Q: What does DFT-HSE06 give for Ir_Al in ordered Ga₀.₁₂₅Al₀.₈₇₅N (Cm) (an ordered alloy, on the 4b site with 4 N neighbours at a mean 1.89 Å)?
A: The distance between Ir and its nearest neighbor N in the -1 charge state is 2.10 Å, the Δr(Ir) from the lattice site, q = -1 is 0.12 Å, the distance between Ir and its nearest neighbor N in the -2 charge state is 1.99 Å, the Δr(Ir) from the lattice site, q = -2 is 0.44 Å, the distance between Ir and its nearest neighbor N in the -3 charge state is 2.07 Å and the Δr(Ir) from the lattice site, q = -3 is 0.57 Å.